Within r2SCAN+rVV10, K₂MgSnBr₆ (#14) is found to have an abs(CQ) for Mg of 0.946 MHz, a highest Mg NQR frequency of 0.255 MHz, a principal component of the electric field gradient at the tin site of 1.21 ×10²¹ V/m² and an EFG asymmetry parameter η at the Sn site of 0.64.